Computed values

interface between Co (0001) and tetragonal zirconia-type ZrO2 (101) by r²SCAN+rVV10 (remark: this method failed a lab check: a work of adhesion's change between two substrates) => work of separation 1.34 J m-2, metal–substrate work of adhesion Wa (not exceeding 2σ_metal) 1.34 J m-2, equilibrium wetting angle θeq 118 deg [expt.: Co on ZrO2: work of adhesion 1.26 J/m² (liquid metal, in Ar + H2, sessile drop contact angle)]
monolayer α-In2Se3 (octahedral In down) on Zn(10-10) by r²SCAN+rVV10 => vacuum level shift on adding the 2D layer -0.523 eV